crystal, symmetry, case, functional, remark, result
Pt2LuSi2, "P4/nmm, No. 129", "point defect V_Pt^{×} (5-fold site), cell size N_atoms = 30", r2SCAN, -, average outward breathing displacement of the defect's nearest neighbours -0.272 Å; largest displacement magnitude among host-lattice atoms 0.305 Å
Mn6BGe2, "P31m, No. 157", "point defect V_Ge^{×}, cell size N_atoms = 27", r2SCAN, -, average outward breathing displacement of the defect's nearest neighbours -0.047 Å; largest displacement magnitude among host-lattice atoms 0.102 Å
Pt4Th3, "R-3, No. 148", "point defect V_Pt^{×} (site 2 of 3), cell size N_atoms = 28", r2SCAN, -, average outward breathing displacement of the defect's nearest neighbours -0.054 Å; largest displacement magnitude among host-lattice atoms 0.530 Å
Al6N5P, "P31m, No. 157", "point defect N_Al^{×} (site 2 of 3), cell size N_atoms = 36", HSE06, -, average outward breathing displacement of the defect's nearest neighbours 0.119 Å; largest displacement magnitude among host-lattice atoms 0.242 Å
RuY2LaCa, "P4/mmm, No. 123", "point defect V_Y^{×} (site 1 of 2), cell size N_atoms = 30", r2SCAN, -, average outward breathing displacement of the defect's nearest neighbours -0.236 Å; largest displacement magnitude among host-lattice atoms 1.038 Å
Ir3HfB4, "P-3, No. 147", "point defect V_Hf^{×}, cell size N_atoms = 48", r2SCAN, -, average outward breathing displacement of the defect's nearest neighbours -0.059 Å; largest displacement magnitude among host-lattice atoms 0.143 Å
Sn7SiGe8, "P1, No. 1", "point defect V_Ge^{×} (site 2 of 8), cell size N_atoms = 32", r2SCAN, -, average outward breathing displacement of the defect's nearest neighbours -0.477 Å; largest displacement magnitude among host-lattice atoms 1.405 Å
HgNaRbF6, "P312, No. 149", "point defect V_F^{×}, cell size N_atoms = 27", r2SCAN, -, average outward breathing displacement of the defect's nearest neighbours 0.281 Å; largest displacement magnitude among host-lattice atoms 0.647 Å
Ni3Ti3HfSi5, "Pm, No. 6", "point defect Si_Ti^{×} (next to 3 Ni, 7 Si and 2 Ti), cell size N_atoms = 24", r2SCAN, doubtful: a label or description may not fit the structure that was computed, average outward breathing displacement of the defect's nearest neighbours 0.029 Å
In2Ag4Au5, "Pbam, No. 55", "point defect Au_In^{×}, cell size N_atoms = 44", r2SCAN, -, average outward breathing displacement of the defect's nearest neighbours -0.018 Å; largest displacement magnitude among host-lattice atoms 0.086 Å
Al8Ge, "I4/mmm, No. 139", "point defect V_Al^{×} (next to 10 Al and 2 Ge), cell size N_atoms = 27", r2SCAN, -, average outward breathing displacement of the defect's nearest neighbours -0.031 Å; largest displacement magnitude among host-lattice atoms 0.078 Å
CoCu5Al4, C2/m, "neutral Cu vacancy (next to 6 Al and 4 Cu), 30-atom cell", r2SCAN, -, average outward breathing displacement of the defect's nearest neighbours -0.058 Å; largest displacement magnitude among host-lattice atoms 0.177 Å
Al2Ni9Ge, "P4/mmm, No. 123", "point defect V_Ni^{×} (site 1 of 4), cell size N_atoms = 48", r2SCAN, -, average outward breathing displacement of the defect's nearest neighbours -0.030 Å; largest displacement magnitude among host-lattice atoms 0.037 Å
NaAcFeH6, P3m1, "neutral H vacancy (site 1 of 2), 27-atom cell", r2SCAN, -, average outward breathing displacement of the defect's nearest neighbours 0.030 Å; largest displacement magnitude among host-lattice atoms 0.157 Å
CuScY, "P4/nmm, No. 129", "point defect V_Cu^{×}, cell size N_atoms = 24", r2SCAN, -, average outward breathing displacement of the defect's nearest neighbours -0.020 Å; largest displacement magnitude among host-lattice atoms 0.118 Å
TiNbMo2Al12, I4/mmm, "neutral Mo vacancy, 32-atom cell", r2SCAN, -, average outward breathing displacement of the defect's nearest neighbours -0.029 Å; largest displacement magnitude among host-lattice atoms 0.103 Å